1. orthorhombic Ni2Cu2H3 in Cmmm, (021)-oriented surface, without spin polarization: r2SCAN specific surface energy 0.8 J m⁻²
2. monoclinic LaScP2O2N4 in C2/c, (22-1)-oriented surface: r2SCAN specific surface energy 1.2 J m⁻²
3. cubic SiB4As3 in P-43m, (211)-oriented surface: r2SCAN specific surface energy 1.6 J m⁻²
4. orthorhombic ordered In0.75Ga0.25N in Pmn21, (100)-oriented surface: r2SCAN+rVV10 specific surface energy 1.8 J m⁻²
5. beta-HfMo2O8, (22-1)-oriented surface: r2SCAN (remark: perhaps lowered by a distortion) specific surface energy 0.7 J m⁻²
6. TiWO4 in P21/m, (10-1) surface: r2SCAN specific surface energy 0.6 J m⁻²
7. monoclinic Y4ZrRuRhN in C2, (110)-oriented surface: PBEsol specific surface energy 1.4 J m⁻²
8. B2O3 in Pbcn, (100) surface: r2SCAN specific surface energy 0.8 J m⁻²; vs experiment: B2O3 (phase not stated): mean surface energy = 0.096 J/m² (solid)
9. cubic ordered InAs0.125P0.875 in F-43m, (311)-oriented surface: r2SCAN+rVV10 specific surface energy 1.0 J m⁻²
10. tetragonal BaAg2Sn2 in I4/mmm, (103)-oriented surface: r2SCAN specific surface energy 0.6 J m⁻²
11. tetragonal CdHfN2 in I-42d, (102)-oriented surface: r2SCAN+rVV10 specific surface energy 2.0 J m⁻²
12. rhombohedral PbMgS2 in R-3m, (10-14)-oriented surface: r2SCAN specific surface energy 0.3 J m⁻²
13. CuSi2P3 in P31, (0001) surface: r2SCAN+rVV10 (remark: may be polar) specific surface energy 1.1 J m⁻²
14. orthorhombic HoAu in Cmcm, (010)-oriented surface: r2SCAN specific surface energy 1.1 J m⁻²
15. orthorhombic InCl in Cmcm, (111)-oriented surface: r2SCAN specific surface energy 0.1 J m⁻²
16. Li2Ga in Cmcm, (110) surface: r2SCAN specific surface energy 0.7 J m⁻²